HSE06 predicts that the Cu–S complex (Cu$_{i}$–S$_{O}$) in monoclinic HfO$_2$ (space group No. 14) (most stable geometry for each charge state) (remark: not checked against measurements) has a minimum principal component of the elastic dipole tensor, charge state -1, Fermi level at the valence band maximum (positive for expansion) of 14.0 eV, a middle of the three eigenvalues of the elastic dipole P, charge state q = -1, Fermi level pinned at the VBM, P > 0 for expansion of 23.7 eV and a largest principal elastic dipole component, q = -1, Fermi level referenced to and set at the VBM (positive sign for lattice dilation) of 36.3 eV.